DFT results

- cation-terminated In0.5Ga0.5As(001) capped with Al2O3, O atom (bonded to 3 Al at 1.75 to 1.87 Å; 2.9 Å from the defect's centre; 2.8 Å into the amorphous Al2O3 from the interface) at an O vacancy (charge +2; 0.8 Å into the amorphous Al2O3 from the interface) in a stack: HSE06 ΔSCF (remark: atoms' shifts narrowly missed their lab check; one small model of the interface; the alloy is an ordered stand-in; atoms move off their sites) O 1s binding energy shift relative to the average inside the defect-free amorphous Al2O3 1.10 eV